Calculated properties

At the LAK on r²SCAN geometries level, an O atom (bonded to 1 In and 3 Zn; 3.77 Å from the defect) at interstitial H (charge -1; as a hydroxyl; nearest metals Zn at 2.5 Å, In at 2.8 Å, Zn at 2.9 Å, Zn at 3.1 Å and In at 3.1 Å) in amorphous InZnO_x (In/Zn = 1/2) (remark: such values missed their lab check; a learned potential made the glass; it may ionize in a larger cell; metals trap two of the electrons, and in HSE06 such forms are almost never as stable as charge +1) shows a ¹⁷O quadrupolar coupling constant C_Q of 1.17 MHz.
At the r²SCAN with semicore states level, an O atom (bonded to 1 In and 2 Ga at 1.85 to 2.13 Å) (the 3rd highest in coupling of 3 such) in amorphous InGaO_x (In/Ga = 1/2) (defect-free quenched configuration #8) (remark: such values missed their lab check; a learned potential made the glass; the sign means little, as η is near 1) shows a ¹⁷O quadrupolar coupling constant C_Q of 4.67 MHz.